Computed values

Q: What does r²SCAN ΔSCF give for a Hf atom (bonded to 7 O at 1.98 to 2.31 Å; bonded to the added O; 2.7 Å into the monoclinic HfO2(010) from the electrode's outer plane) at interstitial O (1.5 Å outside the electrode's outer plane) in a stack of (010)-oriented monoclinic HfO2 between (110)-oriented molybdenum electrodes with an additional 5.6 oxygen atoms per square nanometre (remark: atoms' shifts narrowly missed their lab check; one small model of the interface; the oxide's binding energies are probably too high)?
A: The offset of the solid's Fermi-referenced Hf 4f binding energy from the vacuum-referenced Hf 4f ionization energy of gaseous HfF4 is -9.05 eV.